GGA-PBE gives wurtzite gallium arsenide(10-10) (P63mc) (3.5 Å film) an electron affinity of 3.64 eV. As measured, GaAs (cubic, F-43m) has an electron affinity of 4.07 eV.

DFT-LDA gives a sheet of HfZrS3Te (remark: doubtful) an electron affinity of 5.25 eV.

DFT-LDA gives a sheet of GeBi2Te4 (R-3m) (2 layers) an electron affinity of 4.36 eV.

SCAN gives the (110) surface of AlN (Fm-3m) (7.2 Å film) an electron affinity of 3.61 eV. As measured, AlN (wurtzite, P63mc) has an electron affinity of 1.9 eV (298 K).

vdW-DF-cx predicts that KCaCO3F(11-20) (P-6m2) (10.3 Å film) has an electron affinity of 1.31 eV.

DFT-LDA predicts that ordered Hf0.25Zr0.75O2(001) (Immm) (10.4 Å film) has an electron affinity of 4.71 eV.

r²SCAN predicts that In4GaAs2Sb3(11-20) (R3m) (6.7 Å film) has an electron affinity of 4.47 eV.

rev-vdW-DF2 gives a sheet of r-BN (R3m) (1 layer) an electron affinity of 1.60 eV. In experiments on BN (cubic, F-43m), the electron affinity is -0.3 eV.